Calculated properties

AlCoRuMn (space group F-43m, cubic); r²SCAN; c12: 173.1 GPa; c44: 154.5 GPa; maximum local spin moment: 2.968 μ_B; Poisson's ratio from the Hill-averaged bulk and shear moduli: 0.301; polycrystalline longitudinal elastic wave velocity v_l: 6.316 km/s; transverse elastic wave velocity in the polycrystal: 3.370 km/s
RhIr2Fe (space group I-4m2, tetragonal); PBEsol; c12: 209.5 GPa; c13: 198.9 GPa; c33: 489.9 GPa; c44: 221.2 GPa; maximum local spin moment: 2.518 μ_B; Poisson's ratio from the Hill-averaged bulk and shear moduli: 0.249